Simulation summary

CsTl2MoCl6 [P21/c] by r2SCAN+U+rVV10 -> Mo-site μ_spin magnitude (incl. SOC) 2.15 μB, total ms (with SOC) 3.00 μB per formula unit
Sr₂YFeO₅ [Cmc2₁] by HSE -> size of the largest magnetic moment inside any iron atomic sphere 3.77 μB, size of the largest magnetic moment inside any oxygen atomic sphere 0.21 μB
Rb₃TcN₃ [P2₁/c] by r²SCAN -> electron DOS effective mass 3.1 m0, effective density of states in the conduction band at 300 K 1.3e+20 cm⁻³, gap to the next-higher conduction band 0.00 eV, hole effective mass 6.1 m0, hole DOS mass mdh 8.5 m0, effective density of states at the valence band edge at 300 K 6.3e+20 cm⁻³
LiAuO₂ [I4₁22] by r²SCAN -> calculated min. direct gap (incl. SOC) 1.80 eV
La₂InRhO₆ [P2₁/c] by r²SCAN -> shortest Rh–O bond length 2.06 angstrom, shortest In–O bond length 2.14 angstrom, shortest La–O bond length 2.39 angstrom
Rb₃TlCe₃S₈ [R-3m] by r2SCAN+rVV10 -> calculated SOC-corrected band gap 0.00 eV
LaCu₄Si₂ [Cmmm] by r²SCAN -> calculated band gap 0.0 eV
Y2S6O21 [P-1] by r²SCAN -> E_hull 0.0 meV atom⁻¹, cohesive energy 4.82 eV atom⁻¹, density 3.11 g/cm3
Sc₆MgIr₅ [Immm] by r²SCAN -> ħω_p 2.94 eV, √⟨v_F²⟩ 3.94 ×10⁵ m/s, ρ0 × λ 25.0 ×10⁻¹⁶ Ω m², smallest intraband plasma frequency 2.74 eV, largest principal value of ωp 3.14 eV, resistivity scaling figure of merit ρλ for the best axis 21.4 ×10⁻¹⁶ Ω m²
CsBa₂Cr₂H₁₁ [I4/mmm] by r²SCAN -> energy offset ΔE to the next same-spin valence band 0.00 eV
LaRhPdSb₂ [P4/nmm] by r²SCAN -> absorptive part of the interband relative permittivity at 3 eV 11, absorptive part of the interband relative permittivity at 5 eV 7.1
RbSrZnBr₅ [C2/c] by r2SCAN+rVV10 -> calculated smallest valence-to-conduction band separation at the same k-point 4.37 eV